Calculated properties

orthorhombic Al2B4N3P3 in Amm2 by PBE+D3(BJ) -> lattice constant a 6.412 angstrom, lattice parameter b 3.088 angstrom, length of lattice vector c 16.17 angstrom, calculated density 2.408 g cm⁻³, mean NN distance 1.661 angstrom
cubic Zn3P2 in Pn-3m by LDA -> density of electronic states g(E) within roughly 0.2 eV on either side of the Fermi level 0.121 states/eV per atom